First-principles data

Calculations on RhPtBi6 [C2/m] with r2SCAN+rVV10 yield an average Bader charge of Rh of -0.57 e, an average Bader charge of Pt of -0.85 e and an average Bader charge of Bi of 0.24 e.

With r2SCAN+rVV10, we obtain for GdH₂Br [R3̄m] a G-modulus of 24.6 GPa, a Young's modulus of 61.0 GPa, a Poisson's ratio of 0.24, a crystal density of 6.19 g/cc, a bulk modulus of 32.5 GPa and an elastic anisotropy index Aᵁ of 4.2.

Calculations on GaInF₄ [C2/c] with DFT-r2SCAN yield an average Bader charge of In of 0.94 e, an average Bader charge of Ga of 2.21 e and an average Bader charge of F of -0.79 e.

With r2SCAN+U, we obtain for NiCaBaF₆ [P3̄1c] an elastic stiffness C11 of 91.2 GPa, an elastic stiffness C12 of 54.2 GPa, an elastic stiffness C13 of 49.6 GPa, an elastic stiffness C33 of 66.7 GPa, an elastic stiffness C44 of 31.9 GPa and an elastic stiffness C15 of 9.9 GPa.